PET-OMAD-S+D3(BJ) (machine-learned potential) run on WSeS (C2/m, #12), C2/m-ordered, unlike-pair fraction 55% finished: relative energy vs. the C2/m ordering with 65% heteroatomic pairs = 2.152 meV/atom